DFT results

compound  space group  case  functional  remark  result
theta-alumina  C2/m  fluorine at the oxygen position, in its lowest form at each charge  DD-r²SCAN  not checked against measurements  trace of the relaxation volume tensor for q = -1, EF at the VBM 6.3 Å³; ΔV_rel (q = -1, EF = EC) -0.9 Å³; dE_f/dε_∥ ((001) biaxial strain, tension positive, charge state -1, EF = E_VBM) -239 meV/%; slope of defect formation energy vs. tensile strain, uniaxial stress along [100], charge -1, Fermi level at the valence band edge -29 meV/%
single N2 molecule in an interstitial position in amorphous InGaZnO4 cooled from the melt at 3 K/ps  -  at a site beside a void where it rests at charge 0 as an N2 molecule, with N bonded to no metal, and N bonded to no metal, Fermi level at the conduction band minimum, against N2 gas  HSE06 (relaxed in HSE06)  a learned potential made the glass; not checked against measurements; without dispersion; one site in one model  charged-state formation energy (q = 0) 1.55 eV
the gas-phase reaction GaMe2(SH) → GaMe2 + SH  -  -  CCSD(T)//PBE0-D3(BJ)  not checked against measurements  bond dissociation energy at 298 K (as an enthalpy) 374.9 kJ mol⁻¹
wurtzite GaN  P63mc  O on N's site next to a vacancy of N, charge 0  r2SCAN  such values missed their lab check, which had only other elements  initial-state ΔBE(Ga 2p) vs. defect-free crystal (single atom at r = 1.0 Å from defect center) 0.32 eV; initial-state ΔBE(Ga 2p) vs. defect-free crystal (single atom at r = 1.9 Å from defect center) 0.25 eV; Ga 2p ΔBE (initial state, defective minus perfect crystal, 2-atom average at 2.5 Å from the defect center) 0.35 eV; Ga 2p ΔBE (initial state, defective minus perfect crystal, 2-atom average at 3.2 Å from the defect center) 0.04 eV; initial-state ΔBE(Ga 2p) vs. defect-free crystal (single atom at r = 3.4 Å from defect center) 0.25 eV